Q: What does LDA give for O₈Pb₂Zr₃ (C2/m, monoclinic)?
A: The computed smallest valence-to-conduction band gap at the same k-point is 3.173 eV.

Q: What does PET-OMat-S (machine-learned potential) give for F₆TiV (I4/mmm, tetragonal)?
A: The arithmetic mean of the Voigt and Reuss shear moduli is 39.09 GPa, the Young's modulus (Voigt–Reuss–Hill average) is 100.5 GPa, the highest Γ-point phonon frequency of the simulation cell is 585.9 cm-1, the ν_VRH is 0.285, the vL (polycrystal) is 6.815 km/s and the isotropic aggregate VS is 3.736 km/s.